According to r2SCAN, B substituting for C (next to 6 W) in NbW2C3 (space group P-6m2) (1 in 12) has a substitution energy of 0.9 eV.
According to HSE06, Re(Ti) in Ti3Se4 (space group P6_3/m, #176) (1/12 substitution) (remark: doubtful: it includes the strain energy of another functional's geometry) has a substitution energy of 2.9 eV.
At the PBEsol level, Li(Cu) in Al2CuNi (space group Fm-3m, #225) (1/8 substitution) shows a substitution energy of 0.1 eV.
At the MACE-MPA-0 (machine-learned potential) level, Sb(Se) in Sn4SeTe3 (space group P2/c, #13) (1/4 substitution) shows a substitution energy of 0.9 eV.
At the PET-OMAD-S (machine-learned potential) level, Bi(Sb) (site 2 of 2) in CaSb (space group P-62m, #189) (1/18 substitution) shows a substitution energy of 0.3 eV.
At the r2SCAN+D3(BJ)-ATM level, Cd substituting for Ga (site 1 of 7) in Ga7P3Sb4 (space group Cm) (1 in 21) (remark: doubtful: it includes the strain energy of another functional's geometry) shows a substitution energy of 0.9 eV.
At the LDA level, Li(Cu) in CuY2Ca (space group P4/mmm, #123) (1/8 substitution) (remark: doubtful: it includes the strain energy of another functional's geometry) shows a substitution energy of 0.6 eV.
According to HSE06+D3(BJ), Sb(S) (site 3 of 8) in Sn3NbS8 (space group P3m1, #156) (1/24 substitution) (remark: doubtful: the cells may differ in a second way, such as a distortion that only some of them made, so their differences needn't come from the stated change) has a substitution energy of 2.8 eV.
According to PBEsol, Ge(Ga) in GaAu2Mn (space group Fm-3m, #225) (1/8 substitution) has a substitution energy of 0.6 eV.
At the optB88-vdW level, Mo(Al) in copper aluminum telluride (space group I-42d, #122) (1/8 substitution) (remark: doubtful: it includes the strain energy of another functional's geometry) shows a substitution energy of 3.4 eV.
At the PBEsol level, Ra(Cs) in FeNaCs2Br6 (space group I4/mmm, #139) (1/6 substitution) (remark: not the ground state) shows a substitution energy of -2.3 eV.
At the PET-MAD-S 1.6 (machine-learned potential) level, Sr(Ba) in LaBaSi2 (space group P2_1/m, #11) (1/8 substitution) shows a substitution energy of 0.1 eV.
According to HSE06, Be(Mg) in Zn2CdMgSe4 (space group Pmm2, #25) (1/4 substitution) has a substitution energy of 1.2 eV.
According to PBEsol, Sb(Cd) (next to 4 Se) in Cd3Se2Te (space group P31m, #157) (1/18 substitution) has a substitution energy of 2.1 eV.
According to r2SCAN+D3(BJ)-ATM, F substituting for O in ilmenite CdSnO3 (space group R-3) (1 in 24) (remark: doubtful: it includes the strain energy of another functional's geometry) has a substitution energy of -0.2 eV.
According to r2SCAN, Ta(Mo) in tetragonal molybdenum digermanide (1/9 substitution) has a substitution energy of 0.0 eV.
According to r2SCAN, N(O) (next to 3 Sn) in Sn3Mn2O8 (space group C2/m, #12) (1/16 substitution) has a substitution energy of 4.0 eV.
According to MACE-MPA-0 (machine-learned potential), Ga(Ge) in stannite CZGSe (space group I-42m, #121) (1/4 substitution) has a substitution energy of -0.9 eV.
According to HSE06, Si substituting for B in RbBC4N4 (space group I41/a) (1 in 4) (remark: doubtful: it includes the strain energy of another functional's geometry) has a substitution energy of 2.9 eV.
According to LDA, Cu(Cr) in Mn4CrW (space group F-43m, #216) (1/4 substitution) (remark: doubtful: it includes the strain energy of another functional's geometry) has a substitution energy of 0.5 eV.
According to HSE06, H substituting for O in rhombohedral KNbO3 (space group R3m) (1 in 21) (remark: doubtful: it includes the strain energy of another functional's geometry) has a substitution energy of 4.3 eV.
According to HSE06+D3(BJ), I(Te) (4-fold site) in TaTe2Br2 (space group C2/m, #12) (1/16 substitution) (remark: doubtful: it includes the strain energy of another functional's geometry) has a substitution energy of 0.0 eV.
At the optPBE-vdW level, Sb(Si) in Cu2MgSiS2Se2 (space group Fmm2, #42) (1/4 substitution) (remark: doubtful: it includes the strain energy of another functional's geometry) shows a substitution energy of 1.8 eV.
At the r2SCAN level, In(Ta) in TaZrSr2O6 (space group P-1, #2) (1/4 substitution) shows a substitution energy of 1.5 eV.